{"compound": "CuPS", "space_group": "Pbcn, No. 60", "method": "HSE06", "calculated E_gap [eV]": 1.29}